Calculated properties

Crystal	Case	Functional	Remark	Result
α-cristobalite SiO2(101) terminated by 4.9 non-geminal single silanol groups per nm²	reaction O-H* + B(OEt)3 → O-B(OEt)2* + EtOH (first ligand exchange), 1.63 nm² simulation cell	ωB97M-V//r2SCAN+rVV10	r2SCAN+rVV10 missed its lab check on barriers; a higher saddle may lie on the way	Ea from the adsorbed state 1.15 eV; ETS − E(separated reactants) 0.05 eV; Ea,rev (from adsorbed products) 1.05 eV; max(Ej − Ei) over all states i and later states j of the reaction path, including the desorbed state 1.15 eV
amorphous Si3N4, surface groups: 4.3 NH2/nm² + 4.3 NH/nm²	reaction N-H* + Si(nBu)(OH)3 → N-Si(nBu)(OH)2* + H2O (Si(nBu)(OH)3 = butyltrihydroxysilane), 1.16 nm² periodic slab model	r2SCAN+rVV10	this method missed its lab check on barriers; its edge-sharing tetrahedra may be unusually reactive; one patch of a glass that a learned potential made; the slab has a lower form	activation barrier relative to the adsorbed state 1.55 eV; energy of the transition state with respect to the separated reactants 0.11 eV